Simulation summary

crystal & symmetry & case & method & remark & result \\
\hline
Cu2SnCl6 & R-3 & ultrathin sheet, 2 layers & HSE06+D3 & - & conduction band minimum below the vacuum level 4.59 eV \\
BaMgAg (100) surface & P4/nmm & 9.4 Å film & HSE06 & doubtful: it includes the strain energy of another functional's geometry & surface formation energy 0.48 J m-2 \\
Zr6IrTeSe & P-62c & - & r²SCAN & - & E_f -0.84 eV per atom \\
Ga5Al3As8 & R3m & Pb substituting for Al (site 2 of 3), 1 in 9 & TM & doubtful & net μ_spin per cell 0.347 Bohr magnetons; largest local spin magnetic moment μ_spin 0.041 Bohr magnetons \\
Ta2CN (11-20) surface & P-6m2 & 7.4 Å film & r2SCAN+SOC & - & electronic DOS in a window of about ±0.2 eV centered on the Fermi energy 0.528 states/eV per atom \\
InAlGa6Sb8 & Fmm2 & far pair & TPSSh & - & calculated widest band gap in the vicinity of the Fermi level 0.656 eV; calculated E_LUMO − E_HOMO 0.656 eV \\
Rb2CaThSe4 & P2/m & neutral Se vacancy (next to 1 Ca and 2 Th), 32-atom cell & r²SCAN & - & calculated widest band gap in the vicinity of the Fermi level 2.060 eV; calculated E_LUMO − E_HOMO 0.312 eV \\
WPt2Ni & I4/mmm & (100) surface, 3.8 Å film & HSE06 & - & calculated band gap 0.00 eV \\